Calculated properties

compound, symmetry, case, theory, result
TaNbO4, Pmmm, at 3 GPa, DFT (r2SCAN), longest O–neighbour distance in the first coordination sphere 2.090 Å; volumetric change -1.107 %
TiSi2O6, C222, (100)-plane biaxial strain: -2.25%, DFT-PBEsol, longest O–neighbour distance in the first coordination sphere 1.792 Å; lattice strain Δd/d0 of the (100) planes 2.333 %
NaLaRu2O6, Amm2, +2% biaxial strain in the (001) plane, DFT-PBE, longest O–neighbour distance in the first coordination sphere 2.088 Å; lattice strain Δd/d0 of the (001) planes -1.947 %
LuAlHfO5, Amm2, under 2 GPa pressure, DFT (r2SCAN), longest O–neighbour distance in the first coordination sphere 2.317 Å; volumetric change -1.172 %
β-ZnP2O6, -, (001)-plane biaxial strain: +2%, DFT-PBEsol, longest O–neighbour distance in the first coordination sphere 1.613 Å; lattice strain Δd/d0 of the (001) planes -1.081 %
GaAlO3, Cm, -2% biaxial strain in the (010) plane, DFT-PBE, longest O–neighbour distance in the first coordination sphere 2.104 Å; lattice strain Δd/d0 of the (010) planes 1.138 %
SnSi3O8, Fmm2, under 3 GPa pressure, DFT-PBE, longest O–neighbour distance in the first coordination sphere 1.635 Å; volumetric change -3.174 %
KTiOSe, Pmm2, (100)-plane biaxial strain: +0.75%, DFT-PBEsol, longest O–neighbour distance in the first coordination sphere 1.914 Å; lattice strain Δd/d0 of the (100) planes -0.356 %